Calculated properties

With r2SCAN+rVV10, we obtain for La4GeBiS2 in P2/m, monoclinic an orbital-resolved DOS at E_F for S 3p (eV⁻¹ per S atom) of 0.045.

Calculations on Ti4MoPd in P4/mmm, tetragonal with r²SCAN yield a ΔH_f of -0.23 eV atom⁻¹.